Simulation summary

With r2SCAN+rVV10, we obtain for hexagonal CuI(11-20)/tetragonal NbO₂(101) a work of separation W_sep of 0.489 J m-2, a minimum interfacial distance of 1.95 Å and an interfacial dipole shift of -0.0649 eV.
With r2SCAN+rVV10, we obtain for Pa-3 RuS2(100) on P-4m2 AlGaAs2(001) [zincblende (100)] a work of separation W_sep of 1.39 J m-2, a minimum interfacial distance of 2.56 Å and an interfacial dipole shift of 0.0200 eV.
With r2SCAN+rVV10, we obtain for P42/mnm TaO2(100) on P-3m1 PtSe2(0001) a work of separation W_sep of 0.254 J m-2, a minimum interfacial distance of 2.96 Å and a Φ(TaO₂) − Φ(PtSe₂) of -0.357 eV.
Calculations on bcc Li(100)/MoSi2-type TaNi₂(001) with r2SCAN+rVV10 yield a work of separation W_sep of 2.43 J m-2, a minimum interfacial distance of 2.39 Å and a Φ(Li) − Φ(TaNi₂) of -2.17 eV.
With r2SCAN+rVV10, we obtain for rhombohedral NaTmS₂(10-14)/cubic SrS(100) a work of separation W_sep of 0.421 J m-2, a minimum interfacial distance of 2.85 Å and an interfacial dipole shift of 0.257 eV.
With r2SCAN+rVV10, we obtain for hexagonal Nb₃Te₄(10-10)/tetragonal HgCdTe₂(100) [zincblende (110)] (remark: this method failed a lab check: work of separation) a work of separation W_sep of 0.748 J m-2.
With r2SCAN+rVV10, we obtain for fcc Cu(110)/M'-GdTaO₄(001), lattice match 3 (remark: this method failed a lab check: work of separation) a work of separation W_sep of 1.02 J m-2.
With r2SCAN+rVV10, we obtain for orthorhombic ScAlN₂(110) [wurtzite (10-10)]/cubic CaS(100) a work of separation W_sep of 0.893 J m-2, a minimum interfacial distance of 2.51 Å and an interfacial dipole shift of -0.325 eV.
Calculations on cubic CoSi₂(111)/tetragonal Li₂CN₂(101) with r2SCAN+rVV10 (remark: this method failed a lab check: work of separation) yield a work of separation W_sep of 0.659 J m-2.
Calculations on Fd-3m LaRu2(111) on P63/mmc MoS2(0001) with r2SCAN+rVV10 (remark: this method failed a lab check: work of separation) yield a work of separation W_sep of 1.33 J m-2.
Calculations on P-3m1 ZrS2(0001) on Fm-3m CeO2(111) with r2SCAN+rVV10 yield a work of separation W_sep of 0.434 J m-2, a minimum interfacial distance of 3.30 Å and an interfacial dipole shift of -0.450 eV.
Calculations on Pmn21 Cu2ZnSiS4(010) on P3121 Te(10-10) with r2SCAN+rVV10 yield a work of separation W_sep of 0.413 J m-2, a minimum interfacial distance of 2.61 Å and an interfacial dipole shift of 0.455 eV.
Calculations on Im-3m Fe(110) on Im-3m Li(110) with r2SCAN+rVV10 yield a work of separation W_sep of 2.25 J m-2, a minimum interfacial distance of 2.50 Å and a Φ(Fe) − Φ(Li) of 1.77 eV.
Calculations on hexagonal NbSe₂(0001)/cubic Si(110), lattice match 3 with r2SCAN+rVV10 (remark: this method failed a lab check: work of separation) yield a work of separation W_sep of 0.905 J m-2.
With r2SCAN+rVV10, we obtain for hexagonal BN(0001)/orthorhombic CaB₂O₄(101) a work of separation W_sep of 0.249 J m-2, a minimum interfacial distance of 1.67 Å and an interfacial dipole shift of 0.547 eV.
Calculations on cubic ZrOS(100)/trigonal SrMg₂Sb₂(0001) with r2SCAN+rVV10 yield a work of separation W_sep of 1.63 J m-2, a minimum interfacial distance of 1.93 Å and an interfacial dipole shift of -1.22 eV.
With r2SCAN+rVV10, we obtain for rhombohedral InSe(0001)/cubic GeTe(111) a work of separation W_sep of 0.360 J m-2, a minimum interfacial distance of 3.29 Å and an interfacial dipole shift of 0.119 eV.
With r2SCAN+rVV10, we obtain for F-43m AlAs(110) on Fd-3m Si(100), fit 4 a work of separation W_sep of 1.63 J m-2, a minimum interfacial distance of 2.39 Å and an interfacial dipole shift of -0.317 eV.
With r2SCAN+rVV10, we obtain for tetragonal Nb₅Te₄(110)/hexagonal La(0001) a work of separation W_sep of 1.55 J m-2, a minimum interfacial distance of 3.10 Å and a Φ(Nb₅Te₄) − Φ(La) of 0.604 eV.
Calculations on trigonal SnS₂(0001)/tetragonal SnO₂(100) with r2SCAN+rVV10 yield a work of separation W_sep of 0.300 J m-2, a minimum interfacial distance of 3.00 Å and an interfacial dipole shift of -0.379 eV.
Calculations on C15 LuIr₂(110)/cubic Pd₁₆S₇(110) with r2SCAN+rVV10 yield a work of separation W_sep of 3.59 J m-2, a minimum interfacial distance of 2.60 Å and a Φ(LuIr₂) − Φ(Pd₁₆S₇) of -0.866 eV.
Calculations on I41/amd Sn(101) on Fm-3m HoAs(100), fit 2 with r2SCAN+rVV10 yield a work of separation W_sep of 0.889 J m-2, a minimum interfacial distance of 2.70 Å and a Φ(Sn) − Φ(HoAs) of 0.289 eV.
With r2SCAN+rVV10, we obtain for fcc Cu(100)/rhombohedral ZnTiO₃(10-14), lattice match 2 (remark: this method failed a lab check: work of separation) a work of separation W_sep of 1.26 J m-2.
Calculations on Fm-3m TiN(100) on I4/mmm ZrAl3(001) with r2SCAN+rVV10 yield a work of separation W_sep of 1.68 J m-2, a minimum interfacial distance of 2.16 Å and a Φ(TiN) − Φ(ZrAl₃) of -1.45 eV.